Computed values

Ca2YHfSb4 in P2/m by r²SCAN+rVV10 => bulk modulus K 56 GPa
Ba6PdP2 in C2/m by r²SCAN+rVV10 => bulk modulus K 14 GPa
ErRh2B2C in I4/mmm by DFT-r2SCAN => bulk modulus K 218 GPa
MoRh6Zn5 in No. 65 by DFT-r2SCAN => bulk modulus K 208 GPa
ordered Sr0.5Ca0.5N2 in No. 5 by DFT-r2SCAN => bulk modulus K 68 GPa
Mn2FeGeN in No. 123 by DFT-r2SCAN => bulk modulus K 117 GPa
InPSe2S2 in No. 5 by r²SCAN+rVV10 => bulk modulus K 25 GPa
Y5Mg8Cu5 in Pmma by DFT-r2SCAN => bulk modulus K 58 GPa
CaCoGe2 in No. 63 by DFT-r2SCAN => bulk modulus K 79 GPa
C12H10F3N3O in No. 2 by r²SCAN+rVV10 => bulk modulus K 12 GPa
Cu3MnSe2S2 in No. 5 by DFT-r2SCAN => bulk modulus K 72 GPa
KTaCl6 in C2/c by r²SCAN+rVV10 => bulk modulus K 17 GPa